HfPd₁₂Cu₆ in R3̄ | r2SCAN meta-GGA | free-carrier plasma frequency 3.44 eV | rms Fermi velocity ⟨v_F²⟩^(1/2) 4.03 ×10⁵ m/s | product of electrical resistivity ρ and carrier mean free path λ 19.8 ×10⁻¹⁶ Ω m² | minimum plasma frequency 2.84 eV | maximum Drude plasma frequency 4.40 eV | product of bulk resistivity and mean free path (ρ0λ) along the optimal axis 12.5 ×10⁻¹⁶ Ω m²
K₂PtPuO₆ in Fm3̄m | r2SCAN meta-GGA | μ_Pt 0.05 Bohr magnetons | μ_Pu 2.06 Bohr magnetons | μ_O -0.08 Bohr magnetons
Sc₅Mg₂Pt₂Ag in P4/mbm | r2SCAN meta-GGA | cell volume per atom 21.7 Å³ per atom
RhPt₆Au in P4/mmm | r2SCAN meta-GGA | calculated bandgap energy 0.00 eV
MgMnCu₄In₂ in P4/mmm | r2SCAN meta-GGA | In 5p orbital occupancy per atom 3.2 | DOS-weighted average of E − EF over occupied In 5p states -3.40 eV
Nb2NiPd in P4/mmm | r2SCAN meta-GGA | unscreened free-electron (Drude) plasma energy 6.13 eV | smallest principal Drude plasma energy ħω_p 5.63 eV | ħω of the lowest plasmon 13.14 eV | −ε′/ε″ (633 nm) 0.57 | αs (opaque sample) 33 % | visible light transmittance of a 10 nm film 24 %
Ac3Cu2AlO9 in P-3m1 | r2SCAN meta-GGA | mn* parallel to the (001) plane 0.70 m0 | c-axis electron effective mass 0.81 m0
vanadium trifluoride oxide (VOF₃) in Pca2₁ | r2SCAN+rVV10 | c-axis hole mass mh,c 3.1 m0 | hole effective mass along the b axis 8.7 m0 | a-axis hole mass mh,a 19 m0
Ba₅ZrN₄F₂ in Amm2 | r2SCAN meta-GGA | b-axis electron effective mass 0.46 m0 | electron mass parallel to the a-axis 0.61 m0 | c-axis electron effective mass 1.3 m0
bismuthyl iodate (BiO(IO₃)) in Pca2₁ | r2SCAN with spin–orbit coupling | r²SCAN energy gap with spin-orbit interaction 2.57 eV [expt.: optical gap = 3.2 eV (powder, indirect, hydrothermal 24 h, 30 nm crystallites, diffuse reflectance Tauc plot)]
Er3Ir3Ga8 in Immm | r2SCAN meta-GGA | density of states at the Fermi energy including spin-orbit interaction 0.42 per eV per atom
Ag3AuZn3 in Cmmm | r2SCAN meta-GGA | Ag 4d orbital occupancy per atom 9.9 | DOS-weighted average of E − EF over occupied Ag 4d states -5.02 eV | Au 5d orbital occupancy per atom 9.8 | DOS-weighted average of E − EF over occupied Au 5d states -5.04 eV | Zn 3d orbital occupancy per atom 10 | DOS-weighted average of E − EF over occupied Zn 3d states -7.68 eV
K₂Li₂UTe₄ in C2/m | r2SCAN+rVV10 | splitting between the top valence band and the next same-spin band 0.05 eV
LaNiRhGa in R3m | r2SCAN meta-GGA | average interband contribution to Im(ε) in the 800–2500 nm range 37
SrRh₃B₂ in P6/mmm | r2SCAN meta-GGA | cell volume per atom 13.5 Å³ per atom
C20H17NO8S2 in P1 | r2SCAN+rVV10 | modulus of rigidity 3.5 GPa | Young's modulus (Y) 9.5 GPa | Poisson's coefficient ν 0.35 | density 1.55 g/cm3 | bulk modulus of elasticity 10.0 GPa | universal anisotropy index A^U 8.7
vanadium antimonate (VSbO₄) in I4₁md | r2SCAN meta-GGA | Curie–Weiss θ 139 K
MnP-type tungsten monophosphide in Pnma | r2SCAN meta-GGA | bulk modulus B0 230 GPa
HfNi₈ in I4/mmm | r2SCAN meta-GGA | log-log slope of magnetic moment versus volume 1.71 | bulk modulus of elasticity 203 GPa
ZnCr2O4 in Fd-3m | r2SCAN+U | B/G ratio 2.53 | longitudinal elastic wave velocity (vl) 7.53 km/s | speed of sound (transverse waves) 3.83 km/s | vm 4.29 km/s | Debye temp. 587 K | κ_min 1.8 W/m·K
La₃RuN in Pnma | r2SCAN meta-GGA | ΔEf -0.79 eV/atom
K2Th(AsO4)2 in P21/c | r2SCAN meta-GGA | K 3p orbital occupancy per atom 6.0 | normalized first moment of the occupied K 3p projected density of states about the VBM -10.87 eV | Th 6d orbital occupancy per atom 1.3 | normalized first moment of the occupied Th 6d projected density of states about the VBM -2.79 eV | Th 5f orbital occupancy per atom 0.6 | normalized first moment of the occupied Th 5f projected density of states about the VBM -1.58 eV
SrMg4Cu2 in P42/mnm | r2SCAN meta-GGA | abs(CQ) for Mg 3.78 MHz | maximum magnesium nuclear quadrupole resonance (NQR) frequency 1.03 MHz | electric field gradient Vzz at Cu 2.03 ×10²¹ V/m² | η of the EFG at Cu 0.24 | abs(CQ) for Cu 10.8 MHz | maximum copper nuclear quadrupole resonance (NQR) frequency 5.46 MHz
VWAl in Cmcm | r2SCAN meta-GGA | real part of the dielectric constant at a wavelength of 633 nm 5.2 | imaginary part of the dielectric function at 633 nm 29
KCeSe2 in R-3m | r2SCAN+rVV10 | hole effective mass in the ab plane 31 m0
Y₄CTe₃ in Cmmm | r2SCAN+rVV10 | average Bader volume of Y 16.4 Å^3 | average Bader volume of C 24.0 Å^3 | average Bader volume of Te 39.4 Å^3
Rb₂CeBr₄Cl₂ in C2/m | r2SCAN with spin–orbit coupling | energy separation of the spin-split valence bands 0.00 meV | valence-band linear Rashba/Dresselhaus spin-splitting coefficient 0.00 eV Å | magnitude of the conduction-band spin splitting 0.00 meV | conduction-band spin-splitting coefficient α 0.00 eV Å
CuP₄Se₃Cl in P2₁/c | r2SCAN+rVV10 | cell volume per atom 24.0 Å³ per atom
C12H18N4O6 in P21/c | r2SCAN+rVV10 shifted to the HSE06 gap | threshold energy for direct absorption of 1 per micrometer 3.38 eV | calculated E_onset − Eg 0.00 eV | threshold energy for direct absorption of 10 per micrometer 3.48 eV | direct optical absorption coefficient α at λ = 589 nm 0.00 per μm | ideal solar cell efficiency for a 0.5 μm thick absorber with direct absorption only 1.8 %
Fe2IrGe in F-43m | r2SCAN meta-GGA | imaginary part of the dielectric constant due to interband transitions at 3 eV 9.9 | imaginary part of the dielectric constant due to interband transitions at 5 eV 11
La4BiNS2 in Cmcm | r2SCAN+rVV10 | La 5d orbital occupancy per atom 1.8 | DOS-weighted average of E − EF over occupied La 5d states -2.84 eV | La 4f orbital occupancy per atom 0.2 | DOS-weighted average of E − EF over occupied La 4f states -2.47 eV | Bi 6s orbital occupancy per atom 1.6 | DOS-weighted average of E − EF over occupied Bi 6s states -10.64 eV
Rb₃PuF₇ in Cm | r2SCAN meta-GGA | absolute value of the spin moment μS at the Pu site (SOC included) 3.38 Bohr magnetons | net spin moment μS from a spin-orbit calculation 3.85 μB per formula unit